Within GGA-PBEsol, WSi3C4 in Amm2 (biaxially strained by -3% in the (001) plane) (remark: without LO-TO splitting) is found to have a highest-frequency Γ mode without LO–TO splitting of 845 cm-1.
Within PET-MAD-S 1.6+D3(BJ) (machine-learned potential), InGaI6 in C2 (on the lattice of InGaAt6) (remark: without LO-TO splitting) is found to have a highest-frequency Γ mode without LO–TO splitting of 178 cm-1.
KRbLi2ZrTe4 in P2 was studied in LDA, where its electron effective mass m* equals 0.88 m0.
Within GGA-PBEsol, TiMoZn4 in P4/mmm is found to have a volume of 14.2 Å³/atom.